DFT results

Compound, Symmetry, Case, Method, H binding energy (one added atom) [eV], Volume change on inserting one H atom [Å3], net spin moment change of the simulation cell after inserting one hydrogen atom [Bohr magnetons]
C16 Zr₂Ni, #140, point defect Hᵢ, DFT (r2SCAN), 0.73, 2.9, 0.00